Simulation summary

Formula	Case	Theory	Remark	net restoring force F acting on the recoiling OH at 5.58 fs [eV/Å]	net restoring force F acting on the recoiling OH at 11.76 fs [eV/Å]	net restoring force F acting on the recoiling OH at 19.24 fs [eV/Å]	net restoring force F acting on the recoiling OH at 27.98 fs [eV/Å]	net restoring force F acting on the recoiling OH at 36.98 fs [eV/Å]	net restoring force F acting on the recoiling OH at 48.85 fs [eV/Å]
a-HfO<sub>2</sub> dosed with 2.5 HF per nm², starting from the bare surface	recoil ejection of OH from the surface, individual trajectory after a 8.592 eV surface-normal kick toward the vacuum on OH as a whole, linked to the slab by 3 O–Hf bonds, its O located 1.76 Å below the uppermost atom, 1.19 nm² cell at 0 K	r2SCAN molecular dynamics	a learned potential made the glass	3.60	4.00	2.91	1.83	0.90	0.44